Simulation summary

IrO14RhY6 (C2, #5); mBEEF; density of states N(E) averaged over approximately EF ± 0.4 eV: 0.566 states/eV per atom
Cd2Ge2Sr (I4/mmm, #139); r2SCAN+SOC; density of states N(E) averaged over approximately EF ± 0.4 eV: 0.329 states/eV per atom